{"formula": "Mg2SnSiP4", "sg": "I-4", "xc": "DFT (PBEsol)", "θD from the mean sound velocity [K]": 371.0}
{"formula": "MgCd3Zn2Se6", "sg": "P3m1", "xc": "DFT (PBEsol)", "θD from the mean sound velocity [K]": 207.2}
{"formula": "SrGaTlS₄ (strontium gallium thallium sulfide)", "sg": "P4/nbm", "xc": "HSE06 hybrid DFT", "θD from the mean sound velocity [K]": 222.9}
{"formula": "MoWTi2Si4", "sg": "Pmm2", "xc": "DFT (PBEsol)", "θD from the mean sound velocity [K]": 496.4}
{"formula": "GeO₈Si₃", "sg": "C2/m", "xc": "DFT (PBEsol)", "θD from the mean sound velocity [K]": 1023}
{"formula": "Sc-Ir-Cu compound ScIrCu", "sg": "Cmcm", "xc": "DFT (PBEsol)", "θD from the mean sound velocity [K]": 304.9}
{"formula": "V₃WSi₂ (vanadium tungsten silicide)", "sg": "Fmm2", "xc": "HSE06 hybrid DFT", "θD from the mean sound velocity [K]": 537.9}
{"formula": "BeHg₃S₄ (beryllium mercury sulfide)", "sg": "I4̄2m", "xc": "DFT (PBEsol)", "θD from the mean sound velocity [K]": 217.0}
{"formula": "Ba-Pd-Cu-Ga compound BaPdCuGa", "sg": "R3m", "xc": "rev-vdW-DF2", "θD from the mean sound velocity [K]": 203.8}
{"formula": "SrAg₂Se₂ (strontium silver selenide)", "sg": "P3̄m1", "xc": "HSE06 hybrid DFT", "θD from the mean sound velocity [K]": 211.4}
{"formula": "NaAg₂ScCl₆ (sodium silver scandium chloride)", "sg": "R3̄", "xc": "DFT (PBEsol)", "θD from the mean sound velocity [K]": 201.8}
{"formula": "O₄SiSn", "sg": "P2₁/c", "xc": "DFT (PBEsol)", "θD from the mean sound velocity [K]": 726.2}